Calculated properties

1. rhombohedral ordered Mg<sub>0.2</sub>Zn<sub>0.8</sub>S<sub>0.2</sub>Se<sub>0.8</sub> [R3m]: DFT (LDA) (remark: doubtful: it includes the strain energy of another functional's geometry) energy of formation -0.8 eV/atom
2. Sn7Si [I-42m]: PET-OMAD-S (machine-learned potential) energy of formation 0.1 eV/atom
3. rhombohedral GaBSb<sub>2</sub> [R3m]: DFT (LDA) (remark: doubtful: it includes the strain energy of another functional's geometry) energy of formation 0.3 eV/atom
4. monoclinic TiTa<sub>2</sub>Nb<sub>2</sub>N<sub>5</sub> [C2/m]: DFT-PBE (remark: doubtful: it includes the strain energy of another functional's geometry) energy of formation -1.2 eV/atom
5. TlSe-type indium(II) telluride: DFT-PBE energy of formation -0.3 eV/atom; vs measured: formation enthalpy = -17.2 kcal/mol (298 K)
6. cubic Cs<sub>4</sub>Sn<sub>3</sub>PbBr<sub>12</sub> [Im-3m]: PET-OMat-S+D3(BJ) (machine-learned potential) energy of formation -1.5 eV/atom
7. HfW2ZrSi4 [Pm]: DFT-PBEsol energy of formation -0.5 eV/atom
8. δ-AuSn [P6<sub>3</sub>/mmc]: PET-OMAD-S (machine-learned potential) energy of formation -0.2 eV/atom; vs measured: formation enthalpy = -30.5 kJ/mol (hexagonal, 298 K)